Crystal, Case, Functional, Work function [eV]
B2 UAs(110), 12.2 Å thick film, DFT (LDA), 3.73